Q: What does r²SCAN give for a neutral silver monovacancy (site 5 of 6) in AuAg15In4 intermetallic [P4/mmm, no. 123] (40 atoms/cell)?
A: The average nearest-neighbor outward relaxation at the defect site is -0.043 angstrom and the maximum host-atom displacement Δr_max is 0.111 angstrom.

Q: What does r2SCAN+rVV10 give for a neutral sodium monovacancy (5-fold site) in Na3Tl2Br5 (sodium thallium bromide) [C2/m, no. 12] (30 atoms/cell)?
A: The calculated widest DOS gap near the Fermi level EF is 3.862 eV and the calculated highest occupied to lowest unoccupied eigenvalue gap is 0.000 eV.

Q: What does BLYP give for As substituting for Hg (site 1 of 2) in Cd4Hg2SSe5 [R3] (1 in 4) (remark: doubtful: it includes the strain energy of another functional's geometry)?
A: The substitution energy E_sub is 2.01 eV.

Task: estimate the LDA result for the (0 0 1) face of Mg4Y3Cu2 intermetallic [C2/m, no. 12] (7.6 Å thick layer) (remark: doubtful).
Answer: D(E) averaged from about 0.2 eV below to about 0.2 eV above EF 0.863 states/eV per atom